Computed values

hexagonal Ba<sub>3</sub>HfRu<sub>2</sub>O<sub>9</sub> in P6<sub>3</sub>/mmc, no. 194 | r²SCAN (remark: has imaginary modes; without LO-TO splitting) | highest-frequency Γ mode without LO–TO splitting: 791 1/cm
PrTeCl in P4/nmm, holes | HSE | thermopower S with 1e+18 carriers/cm³ at 900 K: 614 μV K⁻¹ | thermopower S with 1e+19 carriers/cm³ at 900 K: 444 μV K⁻¹ | thermopower S with 1e+20 carriers/cm³ at 900 K: 250 μV K⁻¹ | thermopower S with 1e+21 carriers/cm³ at 900 K: 101 μV K⁻¹